In4GaP5 (I-4), (100) surface, 18.3 Å film by optB88-vdW => E_vac − E_CBM 3.50 eV
Se₅Tl₂, film with its surfaces parallel to the (010) planes, about 12 Å thick, with Te for the outermost Se by HSE06 => E_vac − E_CBM 4.10 eV
Cd₂Pb₂S₃Te (#8), (0 1 0) slab, 8.2 Å film by HSEsol+SOC => E_vac − E_CBM 3.49 eV
silver gallium telluride (AgGaTe₂) (#14), (0 1 0) slab, 8.2 Å film by BEEF-vdW => E_vac − E_CBM 4.13 eV
HfZrTi2Se8, sheet by r²SCAN => E_vac − E_CBM 5.40 eV
Cd₂MgSSe₂ (#44), (1 0 0) slab, 12.6 Å film by r²SCAN => E_vac − E_CBM 4.02 eV
Sr2CdPAs (Cmc21), (110) surface, 12.6 Å film by LDA => E_vac − E_CBM 2.55 eV
Ba4SbTe2Br (I4/mmm), (100) surface, 3.4 Å film by SCAN => E_vac − E_CBM 1.89 eV